First-principles data

interstitial oxygen in low-density amorphous InGaZnO4 (4.75 g/cm³), at a site where it rests at charge 0 as a peroxide ion, with O bonded to Ga at 1.90 Å, In at 2.28 Å, and O bonded to Zn at 2.15 Å, In at 2.25 Å, In at 2.26 Å
functional: HSE06 (relaxed in HSE06)
remark: a learned potential made the glass; not checked against measurements, and a related check on crystals missed; one site in one model; includes a lasting rearrangement of the glass
effective correlation energy U: -0.78 eV